Simulation summary

We ran revTPSS on Ti2SnO6 (P-31m, No. 162) and found that its cell volume per atom is 11.0 Å³ per atom.

When ordered Mg0.75Zn0.25S (I-42m, No. 121) is calculated with WC (remark: doubtful: it includes the strain energy of another functional's geometry), the heat of formation is -1.28 eV/atom.

When MgCr2SnO6 (R3) (on the lattice of MnCr2SnO6) is calculated with PBEsol, the magnetic moment per atom is 0.60 μB/atom.

When magnesium peroxide (Cmcm, No. 63) is calculated with r2SCAN (remark: without LO-TO splitting), the highest phonon wavenumber at q = 0 (without LO–TO splitting) is 902 cm^-1.

We ran r2SCAN on CuCNO (P63mc) and found that its average electronic part of the relative permittivity is 3.813 and its n∞ (orientational average) is 1.953.

We ran PBEsol on HfRu2B2 (I4/mmm, No. 139) (at 8 GPa) and found that its frequency of the lowest Γ-point optical mode (negative values denote imaginary frequencies) is 132.2 cm^-1.

We ran optB86b-vdW on Hg2Zn2STe3 (Pm) (at 2 GPa) and found that its computed electronic band gap is 0.00 eV.

We ran r2SCAN on AgInSe2O8 (C2/m, No. 12) (remark: without LO-TO splitting) and found that its highest phonon wavenumber at q = 0 (without LO–TO splitting) is 953 cm^-1.

We ran HSE12+SOC on SnCu (Cmcm, No. 63) and found that its computed electronic band gap is 0.00 eV.

We ran PBEsol on CsRbCdBe2O4 (Cm, No. 8) and found that its static dielectric constant κ is 16.6.

We ran PBEsol on KScSe2 (R-3m, No. 166) and found that its cell volume per atom is 25.3 Å³ per atom.

We ran HSE06 on ordered In0.5Ga0.5As0.25Sb0.25P0.5 (Pm, No. 6) (at 2 GPa) and found that its lattice constant a is 6.754 angstrom, its lattice parameter b is 4.129 angstrom, its lattice parameter c is 7.148 angstrom, its crystallographic density Dx is 5.228 g/cm^3, its mean nearest-neighbour distance is 2.443 angstrom and its shortest bond length from Ga to its first coordination sphere is 2.334 angstrom.